DFT results

We ran DFT-PBE on NiAs-type MnSe ((0001) biaxial strain, ε = +2%) and found that its min. optical phonon freq. at Γ (imag. as negative) is 71.94 cm⁻¹.
When MgF2 (space group Pa-3) (at 10 GPa) is calculated with DFT-PBEsol, the min. optical phonon freq. at Γ (imag. as negative) is 106.5 cm⁻¹, the average high-frequency dielectric constant is 2.111, the directionally averaged long-wavelength refractive index is 1.453 and the n$_{e}$ − n$_{o}$ is 0.000. Experiment gives MgF2 (P42/mnm) at ambient pressure a refractive index of 1.39 (at 633 nm) and a size of the birefringence of 0.012 (single crystal, green light, optically positive). Experiment gives MgF2 (rutile, P42/mnm) at ambient pressure an electronic permittivity of 1.9.
When Ni2SeS (space group P-6m2) is calculated with DFT-r2SCAN, the min. optical phonon freq. at Γ (imag. as negative) is 97.32 cm⁻¹.
We ran DFT-PBE on intermetallic PtNiCu$_{6}$ (space group P4/mmm) and found that its min. optical phonon freq. at Γ (imag. as negative) is 99.29 cm⁻¹.
When intermetallic MnFePt$_{3}$Ni$_{3}$ (space group P$\bar{4}$m2) is calculated with MACE-MPA-0 (machine-learned potential), the min. optical phonon freq. at Γ (imag. as negative) is 90.43 cm⁻¹.
We ran PET-OMat-S (machine-learned potential) on the zinc nickel antimonide ZnNiSb$_{2}$ (space group P$\bar{3}$m1) and found that its min. optical phonon freq. at Γ (imag. as negative) is 97.27 cm⁻¹.
When GeSi$_{2}$O$_{6}$ (space group C222) is calculated with PET-MAD-S 1.6+D3(BJ) (machine-learned potential), the min. optical phonon freq. at Γ (imag. as negative) is -102.2 cm⁻¹.
We ran revPBE on Al$_{3}$PAs$_{2}$ (space group Imm2) and found that its min. optical phonon freq. at Γ (imag. as negative) is 97.33 cm⁻¹.